Simulation summary

According to r2SCAN+rVV10, IrAuO4 [R-3m] (remark: the magnetic order is undecided) has a magnetic moment per atom of 0.12 μB per atom.

At the r2SCAN level, La3O5 [P63/mcm] shows a formation energy from the elements of -3.33 eV atom⁻¹.

At the r2SCAN level, the (101) surface of CaYH4 [P4/mmm] shows a surface energy γ of 0.60 J/m2.

At the r2SCAN level, AlSc2La3O9 [P21/c] shows a density of 6.00 g cm⁻³, an E_hull (compound itself excluded from the hull) of 22 meV atom⁻¹ and a cohesive energy of 7.00 eV atom⁻¹.

At the HSE06 level, ScLiGeS4 [Cmcm] shows a calculated VBM–CBM gap of 0.79 eV.

At the r2SCAN level, Ir2AuO2F8 [P-1] shows a maximum magnetic moment on an individual atom of 0.53 μ_B, a magnetization of 0.00 T and a modulus of the electron spin polarization P(EF) of 0.00 %.

According to r2SCAN, SrTaO7S [R-3m] (remark: the magnetic order is undecided) has a maximum magnetic moment on an individual atom of 0.24 μ_B, a magnetization of 0.09 T, a modulus of the electron spin polarization P(EF) of 100 % and a lowest energy among non-FM spin configurations, referenced to FM of 2 meV per magnetic atom.

At the r2SCAN+rVV10 level, Ti5Te6 [R-3] shows a density of 6.29 g cm⁻³, an E_hull (compound itself excluded from the hull) of 22 meV atom⁻¹, a cohesive energy of 4.44 eV atom⁻¹ and a total density of states (TDOS) at EF of 0.72 per eV per atom.

At the r2SCAN level, Cu2SrF6 [Pnma] shows a density of 4.52 g cm⁻³, an E_hull (compound itself excluded from the hull) of 23 meV atom⁻¹ and a cohesive energy of 4.28 eV atom⁻¹.

According to PBEsol, Pd4Ni2Y [Cmmm] (remark: the magnetic order is undecided) has a maximum magnetic moment on an individual atom of 0.74 μ_B, a magnetization of 0.18 T, a modulus of the electron spin polarization P(EF) of 69 % and a lowest energy among non-FM spin configurations, referenced to FM of 0.0 meV per magnetic atom.

At the HSE06 level, HfOS [P213] shows a calculated VBM–CBM gap of 4.01 eV.

At the r2SCAN+rVV10 level, HfGaSbO6 [P21] shows a magnetic moment per atom of 0.00 μB per atom.

According to r2SCAN+rVV10, Al4Cd7CaAs4S8 [R3m] has an average volume per atom of 22.9 Å^3/atom.

At the r2SCAN level, Nb4Ge3 [Pnma] shows an average volume per atom of 16.8 Å^3/atom.

According to r2SCAN, Ba3Ir5O15 [P4/mbm] has a maximum magnetic moment on an individual atom of 0.44 μ_B, a magnetization of 0.00 T, a modulus of the electron spin polarization P(EF) of 0.00 % and a lowest energy among non-FM spin configurations, referenced to FM of -16 meV per magnetic atom.

According to r2SCAN, the (210) surface of Pd2Te [Pnma] has a work function Φ of 4.72 eV.

At the r2SCAN level, PdNi [P4/nmm] shows an average volume per atom of 12.8 Å^3/atom.

According to r2SCAN+rVV10, ZrInTbS5 [P4/nmm] (remark: 4f moments left out) has a magnetic moment per atom of 0.00 μB per atom.

According to r2SCAN, ScLaSr2O5 [P21] has a density of 5.22 g cm⁻³, an E_hull (compound itself excluded from the hull) of 45 meV atom⁻¹ and a cohesive energy of 6.27 eV atom⁻¹.

According to r2SCAN, HfZn2O4 [Pnnm] has an average volume per atom of 11.9 Å^3/atom.

At the r2SCAN level, Mo2YN5 [P21/c] shows an average volume per atom of 15.3 Å^3/atom.

According to r2SCAN, TaNS [Pmmn] has a density of 6.97 g cm⁻³, an E_hull (compound itself excluded from the hull) of 52 meV atom⁻¹ and a cohesive energy of 6.41 eV atom⁻¹.

At the HSE06 level, MnLi2O2 [I-42d] shows a maximum magnetic moment on an individual atom of 3.91 μ_B, a magnetization of 0.00 T and a lowest energy among non-FM spin configurations, referenced to FM of -149 meV per magnetic atom.

According to r2SCAN+rVV10, CPN3 [C2] has a density of 2.66 g cm⁻³, an E_hull (compound itself excluded from the hull) of 201 meV atom⁻¹ and a cohesive energy of 5.19 eV atom⁻¹.